Computed values

transition-state theory on rev-vdW-DF2//r2SCAN+rVV10 (no better than guessing on published processes) gives the initial uptake of tetrakis(dimethylamido)zirconium after the inhibitor acetic acid (100 Pa; a full layer wherever it stays) on pristine W(110) compared to a-SiO2 with a surface OH density of 4.1 per nm² (precursor pressure of 10 Pa) (remark: this method missed its lab check on sticking probabilities; first steps on ideal surfaces, not a film's selectivity; one patch of a glass that a learned potential made; the limits are for a further step that takes 1 s or no time; the slab has a lower form; this approach missed its lab check on selectivity; uptake on SiO2 is rough; uptake on W(110) is rough) a lower limit of log10 of the uptake-rate ratio W(110)/SiO2 at 150 °C of -33.9 and an upper bound of log_10(r_W(110)/r_SiO2), r = uptake rate, at 150 °C of -25.3.